monoclinic HfZrTi<sub>2</sub>Si<sub>8</sub> (space group No. 8) was studied in r2SCAN, where its mean bond length at the Hf site for 10-fold coordination equals 2.790 Å and its mean bond length at the Zr site for 10-fold coordination equals 2.793 Å.

monoclinic HfZrTi<sub>2</sub>Ge<sub>2</sub>Si<sub>6</sub> (space group No. 5) was studied in r2SCAN, where its mean bond length at the Hf site for 10-fold coordination equals 2.770 Å and its mean bond length at the Zr site for 10-fold coordination equals 2.786 Å.